First-principles data

orthorhombic Y2TiO5 (Pnma), interstitial Ti by r2SCAN with HSE06 band edges (remark: further charges may be stable) → emission FWHM at 300 K for hole capture in charge state +3 0.66 eV